We ran r2SCAN on aluminum nitride (AlN) (+4.5% biaxial strain in the (0001) plane, other dimensions held) and found that its harmonic mean of the directional hole effective masses is 0.640 m_0, its energy relative to the unstrained structure is 65.11 meV/atom and its half-trace of the in-plane stress tensor (compression negative) is 20.34 GPa.

We ran LDA on 3C-silicon carbide (+4.5% biaxial strain in the (110) plane, other dimensions held) and found that its harmonic mean of the directional hole effective masses is 0.514 m_0, its energy relative to the unstrained structure is 70.88 meV/atom and its half-trace of the in-plane stress tensor (compression negative) is 22.82 GPa. Measurements on unstrained SiC (3C, F-43m) find a hole mass of 0.45 m_e.

We ran r2SCAN on ordered Al₀.₅Ga₀.₅N in R-3m, rhombohedral (remark: doubtful) and found that its harmonic mean of the directional hole effective masses is 0.829 m_0.